Q: What does HISS give for interstitial hydrogen near the interface between Si4O5N2 and Si(001) (1.3 Å into the Si from interface 1, bonded to 1 N at charge +1, bonded to 1 Si at charge -1) (remark: one site in one model; its depth differs with its charge; the same calculation in HSE06 missed its lab check)?
A: The ε(+1/-1) − E_VBM, Si is 1.26 eV.

Q: What does rev-vdW-DF2 give for the reaction HCOOH* → COOH* + H* on Rh(111) precovered with 1.3 acac per nm² (1.57 nm² cell, acac: acetylacetonate) (remark: this method missed its lab check on clean surfaces' barriers; the clean surface's value is doubtful; the clean surface's cell may differ in width)?
A: The transition-state energy relative to that on the clean surface, both referenced to the gas phase is -0.05 eV.

Task: estimate the r²SCAN+rVV10 result for the band of the O-H stretch of hydrogen-bonded OH bonded to two Zr (one mode per cell) at the reacting site before the step O-HfCl3* + H2O → O-HfCl2(OH)* + HCl (earlier: HfCl4 binds at O-H and loses Cl as HCl) on hydroxylated m-ZrO2(-111) (4.5 μ-OH per nm²) (supercell cross-section 1.3 nm²) (remark: not checked against measurements).
Answer: infrared band strength per cell for out-of-plane polarisation 52 km/mol

Q: What does RPBE//rev-vdW-DF2 give for the reaction SiH3Cl* → SiH2Cl* + H* on Si-terminated MnP-type RhSi(011) (axes b < a < c) precovered with 8.8 Cl per nm² (1.58 nm² cell) (remark: it binds differently on the clean surface)?
A: The transition-state energy relative to that on the clean surface, both referenced to the gas phase is 1.50 eV.

Q: What does DD-r²SCAN give for a vacancy of Ti in rutile TiO2 (P42/mnm) (net spin 2 μB at charge 0 and 1 μB at charge -1) (remark: one charge is never the lowest (negative U); depends on the cell's size)?
A: The acceptor ionization energy (0/-) is 1.43 eV and the (0/-) defect level below the bottom of the conduction band is 2.05 eV.

Q: What does HSE06 ΔSCF on r²SCAN+rVV10 geometries give for a Cl atom (in Cl4W; bonded to W, and to Hf of the surface; Cl-W 2.44 Å, Cl-surface Hf 2.73 Å; one of 2 alike) of the adsorbed product of the step O-H* + WCl5 → O-WCl4* + HCl on hydroxylated monoclinic HfO2(-111), with 2.3 terminal OH and 2.3 bridging OH per nm² (coverage 0.76 per nm²) (remark: not checked against measurements; the product may have lower forms)?
A: The Cl 2p3/2 binding energy shift relative to Cl bonded to H in gas-phase HCl is -3.38 eV.

Q: What does optB88-vdW//rev-vdW-DF2 give for conversion of the ring species cyclo[C(CHO)CHCHCHCH]* to cyclo[C(CO)CHCHCHCH]* with release of H* onto Ir(100) (remark: the same calculation in rev-vdW-DF2 missed its lab check)?
A: The Ea from the adsorbed reactant is 0.76 eV.

Q: What does DD-RSH-CAM give for Na replacing Si in zircon (ZrSiO4) (remark: this charge state isn't settled)?
A: The shortest Na–O separation, defect charge -3 is 1.97 Å and the off-center distance of the Na dopant, charge state -3 is 0.01 Å.

Q: What does rev-vdW-DF2 give for Si3H8* dissociation to SiH3SiHSiH3* and H* on the Co/Si-terminated CoSi(100) surface at a preadsorbed CO coverage of 3.4 nm⁻² (cell cross-section 1.17 nm^2) (remark: this method missed its lab check on clean surfaces' barriers; the barrier may be too low, as DFT didn't follow the whole path; the clean surface's value is doubtful)?
A: The transition-state energy relative to that on the clean surface, both referenced to the gas phase is 0.90 eV.

Task: estimate the transition-state theory on ωB97M-V//r²SCAN+rVV10 with a CCSD(T) cluster correction result for the reaction O-H* + O-SnCl3* → (O)2SnCl2* + HCl (later ligand exchange; following O-H* + SnCl4 → O-SnCl3* + HCl; the grafted Sn is bonded to one O and one OH of the surface) on a-SiO2 surface, OH coverage 4.1 nm⁻² (periodic surface cell, 1.45 nm²) (remark: r2SCAN+rVV10 missed its lab check on barriers; one patch of a glass that a learned potential made).
Answer: log10[k(100 °C)/s⁻¹] -0.2, log10[k(200 °C)/s⁻¹] 2.4, log10[k(300 °C)/s⁻¹] 4.1 and log10[k(400 °C)/s⁻¹] 5.3

Q: What does r²SCAN give for the recoil ejection of In from the surface of adsorbate-free InP(110) (primary knock-on atom In, 0.64 Å deeper than the outermost atom, 3 In–P bonds to the slab, directed along the normal toward vacuum, 1.47 nm² cell, 0 K) (remark: on a coarse k-mesh that may miss the band edges)?
A: The theoretical band-gap energy of the slab before the impulse is applied is 1.90 eV.

Task: estimate the HSE06 on r²SCAN geometries result for a Ga atom (bonded to 4 O; 2.29 Å from the defect) at interstitial H (charge -1; as a hydroxyl; nearest metals Ga at 2.3 Å, Zn at 2.4 Å, Zn at 2.6 Å, Zn at 2.7 Å and Zn at 2.9 Å) in Ga-Zn-O in the amorphous phase (Ga:Zn at. ratio 1:1) (remark: such values missed their lab check; a learned potential made the glass; metals trap two of the electrons).
Answer: nuclear quadrupole coupling constant C_Q of ⁷¹Ga -19.2 MHz

Q: What does DD-PBE0 on r²SCAN+rVV10 geometries give for a rutile TiO2 supercell (16 formula units) with 1 In and 1 V substituting for Ti atoms (lowest-energy configuration found, relaxed to zero stress, space group Cm) (remark: not checked against measurements)?
A: The theoretical energy gap is 2.79 eV.

Task: estimate the optB88-vdW//rev-vdW-DF2 result for dissociation of adsorbed SiClF3 into SiClF2* and F* on Si-terminated Mo5Si3(110) (remark: the same calculation in rev-vdW-DF2 missed its lab check; DFT didn't follow the whole path).
Answer: Ea from the adsorbed reactant 0.81 eV and transition-state energy relative to the gas-phase reactant 0.45 eV

Q: What does HSE06 on r²SCAN geometries give for an O atom (bonded to 4 Zn at 1.93 to 2.18 Å) in amorphous In-Zn oxide (In:Zn = 1:3) (defect-free, quenched sample 5) (remark: such values missed their lab check; a learned potential made the glass; the sign means little, as η is near 1)?
A: The ¹⁷O quadrupole coupling C_Q (eQV_zz/h) is 2.84 MHz.

Task: estimate the r²SCAN result for a complex of an Au substitutional and interstitial Si in silicon (total magnetic moment 1 μB for q = 0 and 0 μB for q = -1, metastable configuration at q = 0) (remark: it has rearranged away from the named sites; one charge is never the lowest (negative U); one vibration describes it poorly; such barriers missed their lab check, and real ones can be far lower).
Answer: Eb,n (classical, CC diagram, q = 0 before capture) 0.00 eV

Task: estimate the r²SCAN+rVV10//rev-vdW-DF2 result for the elementary step *Si3H8 → *SiH3SiHSiH3 + *H on tetragonal-phase MoSi2(110) with mixed Mo/Si termination (remark: the same calculation in rev-vdW-DF2 missed its lab check; an adsorbate has partly split; it probably has a faster way to split).
Answer: Ea from the adsorbed reactant 0.23 eV

Q: What does ωB97M-V/SMD//B3LYP-D4 with no outer waters and a literature proton hydration energy give for the aqueous half-reaction [WOF2(OH)2]⁻ + H2O + e⁻ ⇌ [WF2(OH)4]²⁻ (remark: this method missed its lab check; the method's mean absolute error on like measurements is 0.49 V)?
A: The E⁰ vs. standard hydrogen electrode is -1.56 V.

Q: What does r²SCAN give for H-decorated O vacancy near the interface of amorphous Al2O3 on amorphous SiO2 (in the amorphous Al2O3, 2.6 Å away from interface 1) (remark: one site in one model; includes a wider rearrangement of the stack; a lower structure may be missing; not checked against measurements)?
A: The binding energy Eb referenced to an isolated H atom, positive for a bound state, for the Fermi level at the middle of the amorphous Al2O3 band gap is 2.54 eV.

Q: What does PBEsol+SOC + Landauer transport give for the B-doped Σ17(530)[001] symmetric tilt grain boundary in bcc W (interstitial solute, 1.14×10¹⁴ atoms/cm²) (remark: the same calculation in r2SCAN missed its lab check on pure metals' clean boundaries; may not be converged)?
A: The solute-induced increase in specific grain boundary resistance is -0.080 fΩ m², the specific resistance is 1.55 fΩ m², the average reflection probability R is 54.7 % and the Landauer–Büttiker conductance per unit area is 0.3538 ×10¹⁵ S/m².

Q: What does RPBE on r²SCAN+rVV10 geometries give for the short-circuited Cu(111)/Pca2_1-ZrO2(001)/Cu(111) heterostructure (8 cation layers thick, fcc Cu strained to match the film, abrupt interfaces, single domain, polarization referenced to cubic fluorite) (remark: the same calculation in HSE06 missed its lab check)?
A: The electron Schottky barrier height with polarization pointing toward the interface is 2.27 eV and the hole barrier height for polarization directed toward the interface is 1.67 eV.

Q: What does transition-state theory on r²SCAN+rVV10 give for the reaction O-SiH2(NHtBu)* + H2O → O-SiH2(OH)* + tBuNH2 (co-reactant's ligand exchange; following O-H* + SiH2(NHtBu)2 → O-SiH2(NHtBu)* + tBuNH2; the grafted Si is bonded to one O of the surface) on hydroxylated α-Al2O3(0001) surface with 15.3 nm⁻² of bridging OH (slab area 1.37 nm² per cell) (remark: this method missed its lab check on barriers)?
A: The lg(r/s⁻¹) per vacant site for reaction from the gas phase at 100 °C and 1 Torr is -4.0, the lg(r/s⁻¹) per vacant site for reaction from the gas phase at 200 °C and 1 Torr is -2.9, the lg(r/s⁻¹) per vacant site for reaction from the gas phase at 300 °C and 1 Torr is -2.1, the lg(r/s⁻¹) per vacant site for reaction from the gas phase at 400 °C and 1 Torr is -1.6, the log10 of the rate constant (s⁻¹) for reaction from the adsorbed state at 100 °C is -1.9 and the log10 of the rate constant (s⁻¹) for reaction from the adsorbed state at 200 °C is 0.9.

Q: What does DD-r²SCAN + one-dimensional multiphonon theory with HSE06 coupling give for Ru on Cd's site in zinc-blende CdTe (F-43m) (net spin 0 μB at charge +2 and 1 μB at charge +1) (remark: such values missed their lab check badly, and real capture can be far faster)?
A: The hole trapping cross-section at 300 K, direct multiphonon mechanism, trap charge +1 before capture is 6.8e-16 cm².

Task: estimate the LAK on r²SCAN geometries result for Si3Ge:B (P-4m2, [B] = 3.8×10²⁰ cm⁻³, 1.04% of Si sites) (ordered alloy, neutral dopants repeated periodically, site with 4 Si neighbors, r2SCAN lattice constants of the undoped host, site symmetry -42m, SOC neglected) (remark: the same calculation in HSE06 missed its lab check; another form is close in energy, and other methods may prefer it).
Answer: hole optical effective mass 0.342 m0 and ħω_p 1.23 eV

Task: estimate the r²SCAN+rVV10 result for a single Pt adatom on 3% biaxially tensile-strained Ta(110) (remark: the program warned about an electronic state).
Answer: nearest Ta neighbor distance at the minimum-energy binding site 2.54 Å, perpendicular height over the clean surface's highest atom, in the most favorable site 1.78 Å, net atomic charge from Bader analysis at the most stable site -1.10 e and unsigned Hirshfeld spin moment of the adatom in its ground-state adsorption site 0.00 Bohr magnetons

Task: estimate the r²SCAN molecular dynamics result for the recoil ejection of H from the surface of Si0.5Ge0.5(100), with OH on each dimer's Si and H on its Ge, on alternate sides of the row (kick along the outward normal to the H atom, which has 1 H-Ge bond to the surface and lies 0.64 Å below the highest atom, 1.22 nm² cell at 0 K, one trajectory after a recoil of 3.315 eV).
Answer: normal translational energy En of H at time 2.26 fs 2.33 eV, normal translational energy En of H at time 5.22 fs 1.08 eV, normal translational energy En of H at time 9.55 fs 0.50 eV and normal translational energy En of H at time 15.58 fs 0.25 eV

Task: estimate the r²SCAN+rVV10//rev-vdW-DF2 result for CH2 adsorbate on Ru(0001) predosed with 2.9 tmm per square nanometre (1.02 nm² cell, tmm: trimethylenemethane) (remark: the same calculation in rev-vdW-DF2 missed its lab check on clean surfaces).
Answer: energy of formation from CH4(g) and H2(g) 0.80 eV and change in adsorption energy relative to the clean surface (positive = weaker binding) 0.43 eV

Q: What does ωB97M-V//ωB97X-D3(BJ) give for the complex of Si(CH3)3(OCH3) with Al(CH3O)(CH3)2 formed when Si(CH3)2(OCH3)2 and Al(CH3)3 exchange ligands in the gas phase (singlet state) (remark: not checked against measurements)?
A: The relative enthalpy ΔH at 298 K (isolated reactants taken as zero) is -116.6 kJ/mol.

Q: What does PBE0-D3(BJ)//ωB97X-D3(BJ) give for the gas-phase protolysis RuCp2 + PH3 → Ru(PH2)Cp + CpH (remark: the same calculation in ωB97M-V missed its lab check on activation energies; the saddle lies below the separated products)?
A: The enthalpy barrier at 298 K with respect to the free reactants on the singlet potential energy surface is 164.5 kJ/mol.

Task: estimate the LAK with a full core hole on r²SCAN geometries result for a hydroxyl's O at interstitial H (charge +1) in amorphous In-Ga-Zn oxide (In:Ga:Zn = 2:3:1) (remark: such values missed their lab check; a learned potential made the glass; some sites aren't minima in HSE06; some sites include a lasting rearrangement of the glass).
Answer: onset energy E_onset of the O K absorption edge at 0.25 Mb (average of the 6 sites with a first coordination shell of 3 In, 1 eV broadening, calibrated against the measured ZnO peak) 533.47 eV, site-averaged oxygen K-edge X-ray absorption onset for the 9 atoms bound to 1 indium and 1 gallium (taken at 0.25 Mb after 1 eV broadening and calibration to the experimental peak of ZnO) 533.72 eV, site-averaged oxygen K-edge X-ray absorption onset for the 3 atoms bound to 1 indium and 2 gallium (taken at 0.25 Mb after 1 eV broadening and calibration to the experimental peak of ZnO) 534.20 eV, 4-site average of the K-shell photoabsorption threshold Eth of O in a coordination environment of 1 In, 1 Ga and 1 Zn (0.25 Mb crossing, 1 eV smearing, calibrated to the experimental ZnO peak position) 533.66 eV, centre of gravity of the oxygen K-edge absorption spectrum over 528–548 eV, with 1 eV broadening and calibration to the measured peak of ZnO, averaged across 34 sites 539.46 eV and centroid energy Ec of the O K-edge X-ray absorption spectrum (integration window 528–548 eV, 1 eV broadening, measured ZnO peak as energy calibrant, smallest value for 34 sites) 538.85 eV

Task: estimate the r²SCAN+rVV10 result for a free-standing fluorite (Fm-3m) CeO2(111) slab with 5 cation layers (HCl coverage of 3 per 51 Å² on each side) (remark: not checked against measurements).
Answer: layer-resolved ECoN averaged over both slab faces, cation layer 1 from the surface 7.0, layer-resolved ECoN averaged over both slab faces, cation layer 2 from the surface 7.9 and layer-resolved ECoN averaged over both slab faces, cation layer 3 from the surface 8.0

Q: What does PW6B95-D3(BJ)//ωB97X-D3(BJ) give for the reactant complex of the gas-phase protolysis WH2Cp2 + CH3CH2OH → WH(CH3CH2O)Cp2 + H2 (singlet state) (remark: not checked against measurements)?
A: The relative enthalpy ΔH at 298 K (isolated reactants taken as zero) is -29.2 kJ/mol.